First-principles data

| Formula | System | Functional | Remark | Result |
|---|---|---|---|---|
| amorphous indium gallium oxide with an atomic In:Ga ratio of 1:2 | Ga atom (bonded to 4 O; 3.73 Å from the defect) at interstitial H (charge -1; as H on metal; nearest metals Ga at 1.6 Å, Ga at 2.0 Å, Ga at 2.9 Å, Ga at 3.0 Å and In at 3.1 Å) | r²SCAN | such values missed their lab check; a learned potential made the glass; usually not the lowest form at this charge | NQCC C_Q for Ga-71 -17.4 MHz; asymmetry parameter η of the electric field gradient tensor 0.72 |
| amorphous In-Ga oxide (In:Ga = 2:1) | Ga atom (bonded to 5 O; 3.47 Å from the defect) at an O vacancy (charge 0; the missing O was bonded to 2 In and 1 Ga; nearest metals Ga at 1.6 Å, In at 2.0 Å, In at 2.6 Å, In at 3.1 Å and In at 3.4 Å) | r²SCAN | such values missed their lab check; a learned potential made the glass | NQCC C_Q for Ga-71 -10.0 MHz; asymmetry parameter η of the electric field gradient tensor 0.72 |
| amorphous indium gallium oxide with an atomic In:Ga ratio of 1:5 | Ga atom (bonded to 4 O; 2.32 Å from the defect) at interstitial H (charge +1; as a hydroxyl; nearest metals Ga at 2.3 Å, Ga at 2.5 Å, In at 2.8 Å, Ga at 2.8 Å and In at 3.3 Å) | LAK on r²SCAN geometries | such values missed their lab check; a learned potential made the glass; includes a lasting rearrangement of the glass | NQCC C_Q for Ga-71 -16.4 MHz |
| amorphous gallium zinc oxide with an atomic Ga:Zn ratio of 2:1 | Ga atom (bonded to 6 O; 3.76 Å from the defect) at an O vacancy (charge +2; the missing O was bonded to 2 Ga and 2 Zn; nearest metals Ga at 2.2 Å, Zn at 2.4 Å, Ga at 2.4 Å, Zn at 2.7 Å and Zn at 2.8 Å) | LAK on r²SCAN geometries | such values missed their lab check; a learned potential made the glass | NQCC C_Q for Ga-71 13.2 MHz |
| amorphous form of InGaZnO4 | Ga atom (bonded to 4 O; 3.65 Å from the defect) at an O vacancy with one H 2.3 Å away (charge -1; as H on metal; the missing O was bonded to 3 In and 1 Ga; the metals nearest to the vacant site are In at 1.9 Å, In at 1.9 Å, Ga at 2.1 Å, In at 2.6 Å and Ga at 3.6 Å) | HSE06 on r²SCAN geometries | such values missed their lab check; a learned potential made the glass; it may ionize in a larger cell; metals trap two of the electrons, and in HSE06 such forms are almost never as stable as charge +1 | NQCC C_Q for Ga-71 11.9 MHz |
| In-Ga-Zn oxide (amorphous, 5:1:3 metal atomic ratio) | Ga atom (bonded to 4 O; 3.74 Å from the defect) at an O vacancy (charge 0; the missing O was bonded to 4 In; nearest metals In at 1.8 Å, In at 1.9 Å, In at 1.9 Å, In at 3.6 Å and In at 3.7 Å) | r²SCAN | such values missed their lab check; a learned potential made the glass | NQCC C_Q for Ga-71 -15.6 MHz; asymmetry parameter η of the electric field gradient tensor 0.64 |
| amorphous gallium zinc oxide with an atomic Ga:Zn ratio of 1:1 | Ga atom (bonded to 5 O; to 4 O without the defect; 2.44 Å from the defect) at interstitial H (charge +1; as a hydroxyl; nearest metals Ga at 2.4 Å, Zn at 2.7 Å, Ga at 2.8 Å, Zn at 2.8 Å and Ga at 3.4 Å) | r²SCAN | such values missed their lab check; a learned potential made the glass | NQCC C_Q for Ga-71 19.3 MHz; asymmetry parameter η of the electric field gradient tensor 0.62 |
| amorphous form of Ga2O3 | Ga atom (bonded to 5 O at 1.88 to 1.92 Å), melt-quench model no. 5, without defects | LAK on r²SCAN geometries | such values missed their lab check; a learned potential made the glass | NQCC C_Q for Ga-71 13.8 MHz |
| amorphous In-Ga-Zn oxide (In:Ga:Zn = 1:3:2) | Ga atom (bonded to 4 O at 1.79 to 1.86 Å), defect-free, quenched sample 8 | LAK on r²SCAN geometries | such values missed their lab check; a learned potential made the glass | NQCC C_Q for Ga-71 -14.5 MHz |
| In-Ga-Zn oxide (amorphous, 2:3:1 metal atomic ratio) | Ga atom (bonded to 4 O; to 5 O without the defect; 3.93 Å from the defect) at an O vacancy holding one H (charge -1; as H on metal; the missing O was bonded to 2 In, 1 Ga and 1 Zn; nearest metals In at 1.7 Å, Zn at 2.2 Å, Ga at 2.3 Å, In at 3.1 Å and Ga at 3.4 Å) | r²SCAN | such values missed their lab check; a learned potential made the glass; it may ionize in a larger cell; metals trap two of the electrons, and in HSE06 such forms are almost never as stable as charge +1; the sign means little, as η is near 1 | NQCC C_Q for Ga-71 11.6 MHz; asymmetry parameter η of the electric field gradient tensor 0.92 |
| In-Ga-Zn oxide (amorphous, 1:4:1 metal atomic ratio) | Ga atom (bonded to 5 O; to 6 O without the defect; 2.38 Å from the defect) at an O vacancy (charge +2; the missing O was bonded to 3 Ga; nearest metals Ga at 2.4 Å, Ga at 2.8 Å, Ga at 2.9 Å, Ga at 3.2 Å and Ga at 3.3 Å) | r²SCAN | such values missed their lab check; a learned potential made the glass; includes a lasting rearrangement of the glass; the sign means little, as η is near 1 | NQCC C_Q for Ga-71 21.0 MHz; asymmetry parameter η of the electric field gradient tensor 0.91 |
| amorphous gallium zinc oxide with an atomic Ga:Zn ratio of 5:1 | Ga atom (bonded to 4 O at 1.78 to 1.90 Å), melt-quench model no. 5, without defects | r²SCAN with semicore states | such values missed their lab check; a learned potential made the glass | NQCC C_Q for Ga-71 -17.4 MHz |
| In-Ga-Zn oxide (amorphous, 1:3:6 metal atomic ratio) | Ga atom (bonded to 4 O; 2.75 Å from the defect) at interstitial H (charge -1; as H on metal; nearest metals Zn at 1.7 Å, Ga at 1.9 Å, Ga at 2.8 Å, In at 2.8 Å and Zn at 2.9 Å) | HSE06 on r²SCAN geometries | such values missed their lab check; a learned potential made the glass; usually not the lowest form at this charge | NQCC C_Q for Ga-71 21.6 MHz |
| In-Ga-Zn oxide (amorphous, 2:1:3 metal atomic ratio) | Ga atom (bonded to 4 O; 3.26 Å from the defect) at an O vacancy holding one H (charge +1; as H on metal; the missing O was bonded to 1 Ga and 2 Zn; nearest metals Ga at 1.8 Å, Zn at 1.9 Å, Zn at 2.1 Å, Zn at 2.9 Å and Ga at 3.3 Å) | LAK on r²SCAN geometries | such values missed their lab check; a learned potential made the glass | NQCC C_Q for Ga-71 9.4 MHz |
| amorphous indium gallium oxide with an atomic In:Ga ratio of 3:1 | Ga atom (bonded to 4 O; 3.94 Å from the defect) at an O vacancy (charge 0; the missing O was bonded to 2 In and 2 Ga; nearest metals Ga at 1.7 Å, In at 2.3 Å, Ga at 2.4 Å, In at 2.5 Å and Ga at 3.5 Å) | r²SCAN | such values missed their lab check; a learned potential made the glass; the structure isn't a minimum in HSE06; it may ionize in a larger cell | NQCC C_Q for Ga-71 22.3 MHz; asymmetry parameter η of the electric field gradient tensor 0.30 |
| amorphous gallium zinc oxide with an atomic Ga:Zn ratio of 1:2 | Ga atom (bonded to 4 O; 3.87 Å from the defect) at interstitial H (charge -1; as H on metal; nearest metals Zn at 1.6 Å, Zn at 1.8 Å, Ga at 3.2 Å, Ga at 3.4 Å and Zn at 3.5 Å) | r²SCAN | such values missed their lab check; a learned potential made the glass; usually not the lowest form at this charge; includes a lasting rearrangement of the glass | NQCC C_Q for Ga-71 14.4 MHz; asymmetry parameter η of the electric field gradient tensor 0.53 |